- Nb2Mn3Pt intermetallic [#166]: DFT-HSE06 density of states within about 0.4 eV of the Fermi level 0.618 states/eV per atom
- Ti3Sn intermetallic [#221], Ta incorporated on the Sn sublattice (Ta_Sn), substitution level 1/8: DFT-r2SCAN density of states within about 0.4 eV of the Fermi level 1.252 states/eV per atom
- La3PdCu3 intermetallic [#44]: AM05 density of states within about 0.4 eV of the Fermi level 0.851 states/eV per atom
- Nb4Ta2CN5 [#12], neutral Nb vacancy (V_Nb) (next to 6 N), periodic cell with 36 atoms: DFT-HSE06 density of states within about 0.4 eV of the Fermi level 0.211 states/eV per atom
- La2Rh4Ga3Al [C222], Li substituting for Ga (5-fold site), 1 in 9: DFT-PBEsol density of states within about 0.4 eV of the Fermi level 0.545 states/eV per atom
- Ni2AuZn intermetallic [#139]: DFT-r2SCAN density of states within about 0.4 eV of the Fermi level 1.030 states/eV per atom
- Sc6Se5S [#12], neutral Sc vacancy (V_Sc) (site 2 of 2), periodic cell with 36 atoms: DFT-r2SCAN density of states within about 0.4 eV of the Fermi level 0.431 states/eV per atom
- YPdZn4 [F-43m], Cu substituting for Pd, 1 in 4: HSE12s density of states within about 0.4 eV of the Fermi level 0.423 states/eV per atom